First-principles data

formula, space group, case, functional, remark, workfunction [eV]
(11-20) LaAg8Te6 surface, #148, 7.6-Å-thick slab, PBEsol, -, 5.08
TaMo2C, P63/mmc, "(11-20) surface, 7.5 Å film", optB88-vdW, -, 3.98
(100) Sn2HgBi2 surface, #127, 8.6-Å-thick slab, PBEsol, doubtful, 4.19
(100) Au3InSb2 surface, #139, 4.0-Å-thick slab, PBEsol, doubtful, 4.78
(010) Nb11Mo surface, #65, 6.9-Å-thick slab, r²SCAN+D3(BJ)-ATM, -, 4.67
(100) InAl4PSb4 surface, #82, 4.8-Å-thick slab, r2SCAN, doubtful, 4.97
MnNi2, -, "slab cut parallel to the (001) plane, ~11 Å thick ({100} of the parent cubic lattice), outermost Mn replaced by Co", PBEsol, -, 4.92
Ni5Si, -, "slab cut parallel to the (010) plane, ~11 Å thick, outermost Ni replaced by Co", HSE06, doubtful, 4.05